Calculated properties

Calculations on a complex of a C vacancy and a vanadium substitutional on Si in 4H-SiC [#186] (energetically preferred configuration in each charge state) with r2SCAN (remark: not checked against measurements) yield a minimum eigenvalue of the elastic dipole tensor P(q = +1), electron chemical potential at the VBM (positive for a defect that expands the host) of -6.2 eV, a second-largest principal value of the elastic dipole tensor P<sub>ij</sub> at q = +1 with the Fermi level at the valence band edge (positive sign for expansion) of 3.0 eV and a largest principal elastic dipole component, q = +1, Fermi level referenced to and set at the VBM (positive sign for lattice dilation) of 3.0 eV. With binary-encounter-Bethe (BEB) theory on Hartree-Fock orbitals with an ωB97M-V threshold, we obtain for gaseous ZnMe2(SMe2) (name: (dimethyl sulfide)dimethylzinc) (remark: this method missed its lab check) a total electron-impact ionization cross section at the peak of 18.5 Å². Calculations on an O atom (bonded to 2 Ga; 3.53 Å from the defect) at interstitial H (charge -1; as a hydroxyl; nearest metals Ga at 2.4 Å, In at 2.7 Å, Ga at 3.0 Å, Ga at 3.3 Å and Ga at 3.4 Å) in amorphous oxide with a metal composition of In:Ga:Zn = 1:4:1 with HSE06 on r²SCAN geometries (remark: such values missed their lab check; a learned potential made the glass; metals trap two of the electrons, and in HSE06 such forms are almost never as stable as charge +1; includes a lasting rearrangement of the glass) yield a nuclear quadrupole coupling constant C_Q of ¹⁷O of -5.57 MHz. Calculations on an ordered monolayer of the amine C4H11N (R-NH2 → RNH2*, R = butyl) on bare (110)-oriented copper surface with BEEF-vdW on rev-vdW-DF2 geometries (remark: this kind of calculation missed its lab check) yield a most favourable monolayer density in terms of energy per molecule (of 3.72, 4.46 and 5.58) of 3.72 molecules/nm². With RPBE on r²SCAN geometries, we obtain for Ca migration by the vacancy mechanism in TaN [P-62m] (on Ta's site, paired with a vacancy of Ta) (remark: the same calculation in r2SCAN missed its lab check; may not be converged with the cell's size) an activation energy for diffusion with a frozen-in vacancy concentration of 3.95 eV. Calculations on the reaction Si-N-H* + Ti(NMe2)4 → Si-N-Ti(NMe2)3* + HNMe2 (next cycle's ligand exchange; following N-H* + SiCl4 → N-SiCl3* + HCl and then N-SiCl3* + NH3 → N-SiCl2(NH2)* + HCl and then N-SiCl2(NH2)* + NH3 → N-SiCl(NH2)2* + HCl and then N-SiCl(NH2)2* + NH3 → N-Si(NH2)3* + HCl; the grafted Si is bonded to one NH of the surface) on β-Si3N4(0001) with 6.0 NH2 and 6.0 NH per nm² (1.50 nm² cell) with RPBE//r²SCAN+rVV10 (remark: r2SCAN+rVV10 missed its lab check on barriers; includes a rearrangement after desorption) yield an overall activation energy (maximum energy increase from any state to any later state, including desorption) of 1.61 eV. Calculations on one Kr atom in amorphous HfAl2O5 (at one cell's bottleneck, in a ring of 1 Al, 4 Hf and 5 O atoms, centred 1.61 Å from the nearest atom of the undisturbed glass, closest contact Kr to Al 2.43 Å) with r²SCAN+rVV10 (remark: a learned potential made the glass; bonds of the glass change; a lower path may be missing) yield a hop length of 2.8 Å, a Δr<sub>max</sub> of the glass atoms (initial to final state of the jump) of 1.2 Å, an E<sub>m</sub> of that single hop from its higher-energy site (coarser settings) of 0.10 eV and a single-jump E<sub>a</sub> from the more stable side (coarser settings) of 4.14 eV. With HSE06 ΔSCF on r²SCAN+rVV10 geometries, we obtain for a C atom (in C6H15O6Si; bonded to H, 2 O and C) of the adsorbed product of the step O-Si(OEt)3* + O3 → O-Si(OEt)2(OCHMe-OOOH)* (earlier: Si(OEt)4 binds at O-H and loses OEt as EtOH) on α-cristobalite SiO<sub>2</sub> (101) with silanol number α<sub>OH</sub> = 4.9 nm⁻² (single silanols) (adsorbate coverage of 0.61 per nm²) (remark: not checked against measurements; the product may have lower forms) a C 1s core-level shift (CLS) vs. gas-phase TEOS C bonded to 2 H, O and C of 2.21 eV. Calculations on an O atom (bonded to 3 In and 1 Ga at 1.89 to 2.40 Å) in amorphous In-Ga oxide (In:Ga = 2:1) (defect-free, quenched sample 8) with r²SCAN with semicore states (remark: such values missed their lab check; a learned potential made the glass) yield a nuclear quadrupole coupling constant C_Q of ¹⁷O of 1.54 MHz. Calculations on initially clean Ag(100) after adsorption of 6.0 O atoms per nm² (1.33 nm^2 surface supercell) with r²SCAN+rVV10 (remark: from a provisional projection) yield a mean ICOHP for O-Ag pairs where the added O binds to 5 Ag of -1.52 eV and a ⟨ICOBI⟩(O–Ag), added O, CN_Ag = 5 of 0.22. Calculations on the reaction Si-N + H2 → Si-H + H-N of one molecule with one Si-N bond in hydrogenated amorphous SiCN with 21 atomic percent hydrogen (simulated as Si<sub>46</sub>N<sub>32</sub>C<sub>26</sub>H<sub>28</sub>) (one representative bond, length 1.74 Å, reacting Si center with 2 N and 2 C neighbors, departing N with 3 Si at 90° and 129° relative to the bond) with transition-state theory on r²SCAN+rVV10 (remark: not checked against measurements; the glass is a bond-switching model; other bonds change too; the highest of 2 saddles; the attacked bond doesn't fully break; no tunnelling or back reaction) yield a log₁₀ A (pre-exponential factor A in s⁻¹, with zero-point correction, 25 °C) of 12.9, a log₁₀ A (pre-exponential factor A in s⁻¹, with zero-point correction, 400 °C) of 12.7 and a log₁₀ A (pre-exponential factor A in s⁻¹, with zero-point correction, 900 °C) of 12.5. Calculations on Ca-doped SrTiO<sub>3</sub> perovskite (7 Ca replacing Sr per 8 f.u.) (one quasi-random atomic arrangement, vanishing stress tensor, symmetry Pm, pseudo-cubic axes a, b, c from shortest to longest) with LDA (remark: not checked against measurements; the perovskite cell's tilts and polarity may come from its cation order) yield a max. cell-angle deviation from 90° of 0.9 degrees.